Calculated properties

| formula | symmetry | system | method | remark | principal value of A(⁶⁹Ga) closest to zero [MHz] | intermediate-magnitude principal value of the ⁶⁹Ga hyperfine tensor [MHz] | ⁶⁹Ga A-tensor eigenvalue of largest magnitude [MHz] |
|---|---|---|---|---|---|---|---|
| wurtzite gallium nitride | - | Mn-Sn pair (Mn_Ga–Sn_Ga), charge +1, spin 2, about C1 symmetry, nucleus: Ga with 4 N at 1.94 to 1.95 Å, 3.12 Å from the atom with the most spin, mean of 2 alike | HSE06 | the isotropic part lacks core polarization | 12.5 | 13.4 | 15.8 |
| β-Ga2O3 | C2/m | Li on Ga's site next to a vacancy of O, charge +2, spin 1, on the Ga site with 4 O at a mean 1.84 Å and the O site with 3 Ga at a mean 1.91 Å, about Cs symmetry, nucleus: Ga with 4 O at 1.83 to 1.87 Å, 3.31 Å from the atom with the most spin, mean of 2 alike | HSE06 | the isotropic part lacks core polarization | -9.04 | -9.82 | -9.93 |